With MACE-MPA-0 (machine-learned potential), we obtain for orthorhombic TiRhCoCu (Pmmm, no. 47) a lowest optical phonon at the zone centre (negative if imaginary) of 151.5 cm⁻¹.
Calculations on tetragonal K2SnH5F (I4mm, no. 107) with SevenNet-0 (machine-learned potential) yield a lowest optical phonon at the zone centre (negative if imaginary) of -202.6 cm⁻¹.
With PET-OMat-S (machine-learned potential), we obtain for ScGaB2O6 (R-3) a lowest optical phonon at the zone centre (negative if imaginary) of 199.6 cm⁻¹.
Calculations on orthorhombic Rh5Ni (Cmmm, no. 65) with PBEsol yield a lowest optical phonon at the zone centre (negative if imaginary) of 158.6 cm⁻¹.
With r2SCAN+D3(BJ), we obtain for monoclinic C10H4Br2N4S4 (P21/c, no. 14) (at 2 GPa) a lowest optical phonon at the zone centre (negative if imaginary) of 39.90 cm⁻¹.
With PBEsol, we obtain for Sr2NiPd (P63/mmc) a lowest optical phonon at the zone centre (negative if imaginary) of 14.15 cm⁻¹.
With PET-OMat-S+D3(BJ) (machine-learned potential), we obtain for rhombohedral Cu3VSSe3 (R3m, no. 160) a lowest optical phonon at the zone centre (negative if imaginary) of 70.73 cm⁻¹.
With MACE-MPA-0 (machine-learned potential), we obtain for tetragonal TiFePtNi (P4mm, no. 99) a lowest optical phonon at the zone centre (negative if imaginary) of 125.2 cm⁻¹.
With PBEsol, we obtain for NbCu2 (I4/mmm) a lowest optical phonon at the zone centre (negative if imaginary) of 158.1 cm⁻¹.
With PET-OMat-S (machine-learned potential), we obtain for monoclinic InAl7As7Bi (Cm, no. 8) a lowest optical phonon at the zone centre (negative if imaginary) of 44.07 cm⁻¹.
Calculations on rhombohedral ordered Mg0.5Hg0.5S0.75Se0.25 (R3m, no. 160) with PBEsol yield a lowest optical phonon at the zone centre (negative if imaginary) of 23.05 cm⁻¹, an onset of strong absorption (10 per μm) of 2.154 eV, a reflectance at 589 nm of 23.59 %, a refractive index at 589 nm of 2.811, an extinction coefficient at 589 nm of 0.438 and a refractive index at 193 nm of 2.283.
With PET-MAD-S 1.6+D3(BJ) (machine-learned potential), we obtain for triclinic C14H14N4O4 (P-1, no. 2) (at 4 GPa) a lowest optical phonon at the zone centre (negative if imaginary) of 100.5 cm⁻¹.
Calculations on rhombohedral Ti2W2C3 (R-3m, no. 166) with PBEsol yield a lowest optical phonon at the zone centre (negative if imaginary) of 76.11 cm⁻¹.
Calculations on YSc2ZnN (P4/mmm) with HSE06 yield a lowest optical phonon at the zone centre (negative if imaginary) of 99.76 cm⁻¹.
With SevenNet-l3i5+D3(BJ) (machine-learned potential), we obtain for monoclinic AgSe2O5 (C2/c, no. 15) a lowest optical phonon at the zone centre (negative if imaginary) of 55.48 cm⁻¹.
Calculations on hexagonal ordered Mg0.5Zn0.5Se (P-6m2, no. 187) (+3% uniaxial deformation along [0001]) with PBEsol yield a lowest optical phonon at the zone centre (negative if imaginary) of -125.8 cm⁻¹.
With PBEsol, we obtain for MgHg2ZnTe4 (R3m) a lowest optical phonon at the zone centre (negative if imaginary) of 18.09 cm⁻¹.
With PET-OMAD-S+D3(BJ) (machine-learned potential), we obtain for monoclinic CaCuAuGeS4 (C2, no. 5) a lowest optical phonon at the zone centre (negative if imaginary) of 41.11 cm⁻¹.
With PET-MAD-S 1.6 (machine-learned potential), we obtain for monoclinic TiTa3C2 (C2/m, no. 12) a lowest optical phonon at the zone centre (negative if imaginary) of 121.2 cm⁻¹.
Calculations on tetragonal Sc2MnIr2NiAl2 (P-4m2, no. 115) with PET-OMat-S (machine-learned potential) yield a lowest optical phonon at the zone centre (negative if imaginary) of 92.09 cm⁻¹.
Calculations on trigonal Ca6SO2I6 (P-31m, no. 162) with vdW-DF-cx yield a lowest optical phonon at the zone centre (negative if imaginary) of 42.55 cm⁻¹.
Calculations on orthorhombic RhAgPtNiAl4 (Pmmm, no. 47) with PET-OMat-S (machine-learned potential) yield a lowest optical phonon at the zone centre (negative if imaginary) of 43.20 cm⁻¹.
Calculations on orthorhombic ordered AlP0.25As0.75 (Amm2, no. 38) with PET-OMAD-S+D3(BJ) (machine-learned potential) yield a lowest optical phonon at the zone centre (negative if imaginary) of 62.71 cm⁻¹.
Calculations on ZrTa4Mo (Amm2) with MACE-MPA-0 (machine-learned potential) yield a lowest optical phonon at the zone centre (negative if imaginary) of 66.99 cm⁻¹.